formula  symmetry  system  method  remark  result
Hf$_3$O$_{12}$Sr$_4$Zr  P$\bar{1}$  oxygen-site phosphorus (P$_\text{O}$) (site 6 of 6), 1 in every 24 substituted  r²SCAN  -  total magnetic moment per cell 1 Bohr magnetons; highest spin moment of any atom 0.477 Bohr magnetons
Ca$_2$MgO$_3$  P$\bar{3}$m1  oxygen-site arsenic (As$_\text{O}$) (next to 3 Ca and 3 Mg), 1 in every 12 substituted  optB86b-vdW  -  total magnetic moment per cell 0.998 Bohr magnetons; highest spin moment of any atom 0.301 Bohr magnetons
C$_2$Ca-III  C2/m  carbon-site boron (B$_\text{C}$) (5-fold site), 1 in every 16 substituted  GGA-PBEsol  -  total magnetic moment per cell 1 Bohr magnetons; highest spin moment of any atom 0.167 Bohr magnetons
HgSe$_2$Te  -  selenium-site arsenic (As$_\text{Se}$) in a sheet, 1 in every 24 substituted  GGA-PBEsol  -  total magnetic moment per cell 1 Bohr magnetons; highest spin moment of any atom 0.099 Bohr magnetons
O$_4$TiZn$_2$  P4$_3$22  zinc-site tellurium (Te$_\text{Zn}$) (6-fold site), 1 in every 8 substituted  GGA-PBEsol  doubtful: the moment doesn't fit the electron count, so bands are partly filled on this k-mesh  total magnetic moment per cell 1.889 Bohr magnetons; highest spin moment of any atom 0.349 Bohr magnetons
Fe$_2$Ir$_9$Ni  P4/mmm  nickel-site manganese (Mn$_\text{Ni}$), 1 in every 4 substituted  GGA-PBEsol  doubtful: the cells may be in different spin or electronic states, so their differences needn't come from the stated change  total magnetic moment per cell 6.549 Bohr magnetons
HITeZr  -  tellurium-site antimony (Sb$_\text{Te}$) in a sheet, 1 in every 9 substituted  r2SCAN+rVV10  -  total magnetic moment per cell 1 Bohr magnetons; highest spin moment of any atom 0.291 Bohr magnetons
chalcopyrite MgP$_2$Si  -  magnesium-site rhodium (Rh$_\text{Mg}$), 1 in every 16 substituted  r2SCAN+D3(BJ)  -  total magnetic moment per cell 1 Bohr magnetons; highest spin moment of any atom 0.402 Bohr magnetons
antiferroelectric CNNa  -  nitrogen-site oxygen (O$_\text{N}$), 1 in every 16 substituted  AM05  -  total magnetic moment per cell 1 Bohr magnetons; highest spin moment of any atom 0.288 Bohr magnetons
CoNb$_2$Ni$_3$  P6$_3$/mmc  cobalt-site ruthenium (Ru$_\text{Co}$), 1 in every 6 substituted  r2SCAN+rVV10  doubtful  total magnetic moment per cell 15.25 Bohr magnetons
O$_4$TiV  P2$_1$/m  oxygen-site bromine (Br$_\text{O}$) (site 4 of 4), 1 in every 16 substituted  PBEsol+U  -  total magnetic moment per cell 5 Bohr magnetons; highest spin moment of any atom 1.725 Bohr magnetons
MgO$_3$V  Cmcm  vanadium-site cadmium (Cd$_\text{V}$), 1 in every 8 substituted  GGA-PBEsol  -  total magnetic moment per cell 5 Bohr magnetons; highest spin moment of any atom 0.732 Bohr magnetons
Hg$_2$Mo$_2$O$_7$  P$\bar{1}$  mercury-site potassium (K$_\text{Hg}$) (site 2 of 2), 1 in every 8 substituted  r²SCAN  -  total magnetic moment per cell 1 Bohr magnetons; highest spin moment of any atom 0.216 Bohr magnetons
Cr$_3$S$_8$Ta  R$\bar{3}$m  neutral sulfur vacancy (V$_\text{S}$) (next to 3 Cr), 24-site supercell  HSE  -  total magnetic moment per cell 16 Bohr magnetons; highest spin moment of any atom 2.897 Bohr magnetons
C$_3$Sc$_4$  I$\bar{4}$3d  scandium-site manganese (Mn$_\text{Sc}$), 1 in every 16 substituted  LDA  -  total magnetic moment per cell 4 Bohr magnetons; highest spin moment of any atom 3.165 Bohr magnetons
Cd$_2$Cs$_3$Pb$_2$Rb  Pm  lead-site thallium (Tl$_\text{Pb}$) (site 2 of 2), 1 in every 8 substituted  r²SCAN  -  total magnetic moment per cell 1 Bohr magnetons; highest spin moment of any atom 0.128 Bohr magnetons
litharge (OPb)  -  lead-site silver (Ag$_\text{Pb}$), dopant: Ag, 6.25%  r²SCAN  -  total magnetic moment per cell 1 Bohr magnetons; highest spin moment of any atom 0.405 Bohr magnetons
NiO$_4$Te  P$\bar{1}$  neutral antisite tellurium on the nickel sublattice (Te$_\text{Ni}$), 36-site supercell  HSE  -  total magnetic moment per cell 2 Bohr magnetons; highest spin moment of any atom 1.738 Bohr magnetons
half-Heusler AsIrZr  F$\bar{4}$3m  iridium-site iron (Fe$_\text{Ir}$), 1 in every 8 substituted  r2SCAN+rVV10  -  total magnetic moment per cell 1 Bohr magnetons; highest spin moment of any atom 1.352 Bohr magnetons
MnN$_2$W  P6$_3$/mmc  neutral tungsten vacancy (V$_\text{W}$), 32-site supercell  HSE  doubtful  total magnetic moment per cell 34.01 Bohr magnetons
CsVMo2O8  P-3  W substituting for Mo, 1 in 6  rMS-RPBEl  -  total magnetic moment per cell 6 Bohr magnetons; highest spin moment of any atom 1.734 Bohr magnetons
MgO$_2$  Pa$\bar{3}$  oxygen-site boron (B$_\text{O}$), dopant: B, 12.5%  r²SCAN  -  total magnetic moment per cell 1 Bohr magnetons; highest spin moment of any atom 0.133 Bohr magnetons
F$_5$OTiTl$_3$  P1  titanium-site niobium (Nb$_\text{Ti}$), 1 in every 4 substituted  r²SCAN  -  total magnetic moment per cell 1 Bohr magnetons
BaInCrF6  P3m1  Cd substituting for In, 1 in 6  GGA-PBEsol  -  total magnetic moment per cell 19 Bohr magnetons; highest spin moment of any atom 2.494 Bohr magnetons
1T-HfS2  P-3m1  Ir substituting for Hf, 1 in 9  PBEsol+SOC  doubtful: the moment doesn't fit the electron count, so bands are partly filled on this k-mesh  total magnetic moment per cell 0.565 Bohr magnetons; highest spin moment of any atom 0.177 Bohr magnetons; largest single-atom μ$_{orb}$ (magnitude) 0.167 Bohr magnetons
tetragonal BaO$_2$  I4/mmm  oxygen-site boron (B$_\text{O}$), 1 in every 16 substituted  r2SCAN+rVV10  -  total magnetic moment per cell 0.969 Bohr magnetons; highest spin moment of any atom 0.079 Bohr magnetons
Al$_4$As$_3$Ga$_2$P$_3$  Pm  arsenic-site tin (Sn$_\text{As}$) (site 3 of 3), 1 in every 6 substituted  r²SCAN  doubtful: the moment doesn't fit the electron count, so bands are partly filled on this k-mesh  total magnetic moment per cell 0.554 Bohr magnetons; highest spin moment of any atom 0.144 Bohr magnetons
GeMg$_2$O$_4$  Pbam  neutral magnesium vacancy (V$_\text{Mg}$), 28-site supercell  r²SCAN  -  total magnetic moment per cell 2 Bohr magnetons
La2NiPtO6  C2/m  Ga substituting for Ni, 1 in 4  r2SCAN+rVV10  not the ground state; doubtful: the moment doesn't fit the electron count, so bands are partly filled on this k-mesh  total magnetic moment per cell 5.149 Bohr magnetons; highest spin moment of any atom 1.545 Bohr magnetons
BGa$_3$N$_3$P  P3m1  neutral gallium vacancy (V$_\text{Ga}$) (site 3 of 3), 32-site supercell  PBEsol+SOC  doubtful: the moment doesn't fit the electron count, so bands are partly filled on this k-mesh  total magnetic moment per cell 2.001 Bohr magnetons; highest spin moment of any atom 0.393 Bohr magnetons; largest single-atom μ$_{orb}$ (magnitude) 0.000 Bohr magnetons
Hf$_2$S$_5$Se$_3$Zr$_2$  P3m1  sulfur-site phosphorus (P$_\text{S}$) (site 5 of 5), 1 in every 15 substituted  rVV10  doubtful  total magnetic moment per cell 0.118 Bohr magnetons; highest spin moment of any atom 0.031 Bohr magnetons
Al$_2$InN$_6$Sc$_3$  P$\bar{3}$m1  neutral aluminum vacancy (V$_\text{Al}$), 48-site supercell  GGA-PBEsol  doubtful: the moment doesn't fit the electron count, so bands are partly filled on this k-mesh  total magnetic moment per cell 1.133 Bohr magnetons; highest spin moment of any atom 0.131 Bohr magnetons